First-principles data

1. Sn3N4 (P31c): DFT-PBEsol mean electron effective mass 0.09 m_e
2. ZrO2 (Pbcn), +4.5% shear strain between [100] and [001]: DFT-PBEsol (remark: doubtful) mean electron effective mass 1.24 m_e
3. GeSiN2O (P21): DFT-PBEsol mean electron effective mass 0.42 m_e
4. PbGaAlTe4 (I222): DFT (LDA) (remark: doubtful) mean electron effective mass 0.25 m_e
5. ordered In1.5Al0.5O3 (R3): DFT-PBE mean electron effective mass 0.21 m_e
6. ordered Hf0.25Zr0.75O2 (I-42m): DFT-r2SCAN mean electron effective mass 0.85 m_e
7. La2LuAlO6 (C2/m), -2.4% uniaxial strain along [010]: DFT-PBEsol mean electron effective mass 1.15 m_e
8. ordered Hf0.25Zr0.5Ti0.25O2 (Cmm2), -4.5% biaxial strain in the (001) plane: mBJ (remark: doubtful) mean electron effective mass 1.84 m_e
9. HfCl4 (P2/c): vdW-DF-cx mean electron effective mass 2.45 m_e
10. α-GeSe (Pnma): rev-vdW-DF2 mean electron effective mass 0.23 m_e
11. ZrC (P63mc), -2% biaxial strain in the (0001) plane: DFT-PBEsol mean electron effective mass 0.35 m_e
12. Al2GeO4F2 (Pnma): DFT-r2SCAN mean electron effective mass 0.45 m_e
13. Mg3CdZn2S6 (Pm): vdW-DF-cx mean electron effective mass 0.20 m_e
14. HfGeSi2O8 (Imm2), -2% biaxial strain in the (001) plane: DFT-PBEsol mean electron effective mass 0.39 m_e
15. Al3InN4 (Pm-3m): SCAN mean electron effective mass 0.36 m_e
16. cubic perovskite BaTiO3: GLLB-SC mean electron effective mass 0.75 m_e; vs measured: BaTiO3 (P4mm): electron mass = 6.5 m_e (n-type)
17. GaNbO4 (P21/c), on the lattice of AlNbO4: DFT-r2SCAN mean electron effective mass 0.93 m_e
18. Cd4ZnS3Se2 (R3m): DFT-r2SCAN mean electron effective mass 0.13 m_e
19. ordered ZnSn0.5Ge0.5O3 (C2/m), -2% uniaxial strain along [001]: DFT-r2SCAN mean electron effective mass 0.25 m_e
20. 8H-SiC (P63mc), +0.8% uniaxial strain along [1-100]: GFN1-xTB (tight binding) (remark: doubtful) mean electron effective mass 0.53 m_e; vs measured: unstrained SiC (phase not stated): electron mass = 0.6 m_e
21. Cs2HfCl3I3 (R3m): DFT-PBEsol (remark: doubtful) mean electron effective mass 1.44 m_e
22. Zn2HfSnO6 (R3), at 8 GPa: DFT-PBEsol mean electron effective mass 0.30 m_e
23. double perovskite Na2LiAlH6, +2% uniaxial strain along [110]: DFT-r2SCAN mean electron effective mass 0.53 m_e
24. ScCu2InO4 (C2/m): DFT-PBEsol mean electron effective mass 0.51 m_e